According to PBEsol ΔSCF on r²SCAN+rVV10 geometries, an N atom (in C8H20HfN2; bonded to 2 C and Hf; one of 2 alike) of the adsorbed product of the step O-H* + O-Hf(NEt2)3* → (O)2Hf(NEt2)2* + HNEt2 (earlier: Hf(NEt2)4 binds at O-H and loses NEt2 as HNEt2) on amorphous SiO2 with 4.1 OH groups/nm² (0.69 nm⁻² coverage) (remark: not checked against measurements; one small patch, and a learned potential made the glass; the surface is metastable, as it has a lower form; the product may have lower forms) has a core-level N 1s binding-energy shift (relative to N bonded to 2 C and Hf in gaseous Hf(NEt2)4) of 0.21 eV.
At the PBEsol ΔSCF on HSE06 geometries level, an N atom (bonded to 2 Si at 1.61 to 1.64 Å with an angle of 142°; 2.7 Å from the defect's centre; 3.5 Å into the amorphous Si3N4 from the interface at the Ga face (0001) of GaN) at an N vacancy (charge 0; spin moment 1 μB; 5.1 Å into the amorphous Si3N4 from the interface at the Ga face (0001) of GaN) in a stack of Si3N4 on the polar faces of GaN (remark: atoms' shifts narrowly missed their lab check; one small model of the interface; the mean of any spin-split line; includes a wider rearrangement of the stack; atoms move off their sites) shows a ΔEB(N 1s) relative to the same atom in the defect-free system of -1.93 eV.